NZP-type KHf2(PO4)3
functional: evGW0
computed electronic band gap: 8.96 eV

C2221 BaNb2O6(010) on I4/m Ga2Te5(101)
functional: r2SCAN+rVV10
interface separation energy: 0.713 J m-2
minimum interfacial distance: 1.91 Å
interface dipole: -1.12 eV

Im-3m V(110) on Cmc21 Al4CO4(010), fit 2
functional: r2SCAN+rVV10
remark: this method failed a lab check: work of separation
interface separation energy: 2.23 J m-2

cubic KNiF3(100) covered by cubic FeNi3(100)
functional: r2SCAN+rVV10
remark: this method failed a lab check: work of separation
interface separation energy: 1.48 J m-2

Pnnm RuSb2(010) on P-3m1 ZrSe2(0001)
functional: r2SCAN+rVV10 with HSE06 band edges
valence-band offset (RuSb2 minus ZrSe2): 0.169 eV
conduction-band offset (RuSb2 minus ZrSe2): -0.155 eV

ML α-In2Se3 (octahedral In down) supported on Pt(111)
functional: r2SCAN+rVV10 with HSE06 band edges
remark: the sheet didn't stay whole; this method failed a lab check: a barrier's change between two contacts, against spectra
Schottky barrier Φ_n: -0.105 eV
Schottky barrier Φ_p: 1.64 eV

cubic SiC2N4(100) covered by scheelite-type ZrGeO4(001)
functional: r2SCAN+rVV10 with HSE06 band edges
valence-band offset (ZrGeO4 minus SiC2N4): -1.44 eV
conduction-band offset (ZrGeO4 minus SiC2N4): -1.18 eV

CdS0.75Te0.25/In0.6875Ga0.3125As on InP(110)
functional: HSE06 + SOC
remark: this method failed a lab check: barrier for electrons
conduction-band offset (In0.6875Ga0.3125As minus CdS0.75Te0.25): -0.179 eV

tetragonal SrO2(001) covered by rhombohedral CaMgC2O6(10-14)
functional: r2SCAN+rVV10 with HSE06 band edges
valence-band offset (CaMgC2O6 minus SrO2): -1.86 eV
conduction-band offset (CaMgC2O6 minus SrO2): 0.634 eV

ML WSe2 supported on Au(110)
functional: r2SCAN+rVV10
unrelaxed interfacial cleavage energy: 0.740 J m-2
sheet-to-surface distance: 2.61 Å
contact work function: 4.99 eV
vacuum level (VL) shift due to the added sheet: -0.833 eV

cubic BAs(110) covered by AlB2-type YSi2(10-10)
functional: r2SCAN+rVV10
minimum interfacial distance: 1.95 Å
interface dipole: -0.218 eV

orthorhombic Si2N2O(110) covered by wurtzite-derived Zn2PN3(100)
functional: r2SCAN+rVV10 with HSE06 band edges
valence-band offset (Zn2PN3 minus Si2N2O): 0.681 eV
conduction-band offset (Zn2PN3 minus Si2N2O): -1.76 eV

IrPd2 (No. 63)
functional: r2SCAN meta-GGA
calculated density: 15.36 g/cm3
energy above the lowest-energy combination of other phases: 146 meV atom⁻¹
energy of cohesion: 4.96 eV per atom
electronic density of states at the Fermi level N(E_F): 1.26 per eV per atom

Pnma MoO3(100) on Fm-3m K2O(111)
functional: r2SCAN+rVV10 with HSE06 band edges
valence-band offset (MoO3 minus K2O): -2.34 eV
conduction-band offset (MoO3 minus K2O): -2.35 eV

NaCl-type NdSb(100) covered by fcc Au(100)
functional: r2SCAN+rVV10
interface separation energy: 1.82 J m-2
minimum interfacial distance: 2.82 Å
contact potential difference Φ(Au) − Φ(NdSb): 1.16 eV

perovskite YScO3(001) covered by fcc Au(110)
functional: r2SCAN+rVV10
remark: this method failed a lab check: work of separation
interface separation energy: 1.17 J m-2

R-3m RbDyO2(10-11) on I-42d AgInS2(110), fit 2
functional: r2SCAN+rVV10
interface separation energy: 0.722 J m-2
minimum interfacial distance: 2.04 Å
interface dipole: -2.86 eV

monoclinic Al2O3(100) covered by cubic LaH2(111)
functional: r2SCAN+rVV10
minimum interfacial distance: 1.73 Å
interface dipole: 0.00379 eV

rhombohedral BiAlO3(11-20) covered by rhombohedral LiTaO3(11-20)
functional: r2SCAN+rVV10 with HSE06 band edges
valence-band offset (LiTaO3 minus BiAlO3): -0.824 eV
conduction-band offset (LiTaO3 minus BiAlO3): 0.740 eV

Ru3Zr/a-ZrO2
functional: r2SCAN with HSE06 band edges
remark: a learned potential made the glass; doubtful
Schottky barrier Φ_p: 3.73 eV

AlSb(110)/YAs interface
functional: r2SCAN with HSE06 band edges
remark: this method failed a lab check: a barrier's change between two contacts on one III–V crystal; this method failed a lab check: a barrier's change between two nitrides or other such compounds on Si or Ge
Schottky barrier Φ_n: 1.18 eV
Schottky barrier Φ_p: 0.392 eV

β-Al0.25In0.25Ga1.5O3/β-Ga2O3 on β-Al0.25In0.25Ga1.5O3(−201)
functional: a dielectric-dependent hybrid + SOC
conduction-band offset (β-Ga2O3 minus β-Al0.25In0.25Ga1.5O3): -0.134 eV
computed E_g(β-Al0.25In0.25Ga1.5O3): 4.95 eV
computed E_g(β-Ga2O3): 4.89 eV

Ni(111) on ZnAl2O4(001) (spinel structure)
functional: r2SCAN+rVV10
remark: this method failed a lab check: a work of adhesion's change between two substrates
work of interfacial separation per unit area: 1.56 J m-2
metal–substrate work of adhesion W_a (not exceeding 2σ_metal): 1.56 J m-2
contact angle θ: 112 degrees

tetragonal SnO2(110) covered by cubic GaSb(110)
functional: r2SCAN+rVV10
interface separation energy: 1.03 J m-2
minimum interfacial distance: 1.93 Å
interface dipole: -1.35 eV

trigonal GaPO4(0001) covered by trigonal AlPO4(0001)
functional: r2SCAN+rVV10 with HSE06 band edges
valence-band offset (AlPO4 minus GaPO4): -0.00575 eV
conduction-band offset (AlPO4 minus GaPO4): 1.12 eV

cubic InP(110) covered by γ-AgI(110)
functional: r2SCAN+rVV10
interface separation energy: 0.645 J m-2
minimum interfacial distance: 2.38 Å
interface dipole: 0.388 eV

orthorhombic Ca2Si(100) covered by TiO2(100) (P42/mnm)
functional: r2SCAN+rVV10 with HSE06 band edges
valence-band offset (TiO2 minus Ca2Si): -3.08 eV
conduction-band offset (TiO2 minus Ca2Si): -0.381 eV

Nb(110) on top of HfO2(111) (baddeleyite type)
functional: r2SCAN+rVV10
remark: this method failed a lab check: a work of adhesion's change between two substrates
work of interfacial separation per unit area: 2.09 J m-2
metal–substrate work of adhesion W_a (not exceeding 2σ_metal): 2.09 J m-2
contact angle θ: 99.1 degrees

rhombohedral Al2O3(01-12) covered by orthorhombic AlInN2(010) [wurtzite (10-10)]
functional: r2SCAN+rVV10
interface separation energy: 1.27 J m-2
minimum interfacial distance: 2.02 Å
interface dipole: -0.457 eV

BiClTe on MoTe2
functional: r2SCAN+rVV10 with HSE06 band edges
conduction-band offset (BiClTe minus MoTe2): -0.736 eV

trigonal ZrTe2(0001)/trigonal La2O3(01-11), coincidence cell 2
functional: r2SCAN+rVV10 with HSE06 band edges
remark: this method failed a lab check: a barrier's change between two metals on one substrate
Schottky barrier Φ_n: 3.99 eV
Schottky barrier Φ_p: 1.28 eV

W3Al/a-ZrO2
functional: r2SCAN meta-GGA
remark: a learned potential made the glass; this method failed a lab check: effective work function on HfO₂
WF_eff: 3.97 eV